First-principles data

Within optB88-vdW on rev-vdW-DF2 geometries, an ordered monolayer of the sulfonic acid C10H5F17O3S (R-SO3H → RSO3* + H*, R = 1H,1H,2H,2H-perfluorodecyl, H* on a surface anion) on bare monoclinic HfO2(-111) (remark: this kind of calculation missed its lab check) is found to have a packing density with the lower energy per molecule (2.29 vs. 3.44) of 2.29 molecules/nm².